Simulation summary

WMo3S3Se5 [P3m1], As_S defect (site 3 of 3), substituted fraction x = 1/9
functional: vdW-DF-C09
remark: doubtful
computed width of the largest electronic gap close to EF: 0.372 eV

(100) Li2GeO3 surface [Cmc2_1], 14.5 Å thin film
functional: PBEsol
VBM depth below vacuum: 6.14 eV

Ag2Cu2Al [R3m], Si_Al defect, x_Si = 14.3%
functional: PBEsol
N(E) within ~0.4 eV of EF: 0.297 states/eV per atom

CaMgS2 [R-3m], (10-10) surface, 5.6 Å film
functional: HSEsol
computed minimum vertical band gap: 2.991 eV

(001) WMo2 surface [Cmcm], 4.4 Å thin film
functional: PBEsol
computed electronic band gap: 0.00 eV

anti-Ruddlesden-Popper Sr4Sb2O
functional: PBEsol
volume per atom: 29.6 Å³ per atom

(11-20) Ga3PAsSb surface [P3m1], 6.1 Å thin film
functional: PBEsol+D3
electron affinity χ: 4.77 eV

GeHfO4 [P6_3mc], Bi_Ge defect, substituted fraction x = 1/6
functional: PW91
total spin moment ms of the cell: 1 μ_B
largest atomic spin magnetic moment: 0.155 μ_B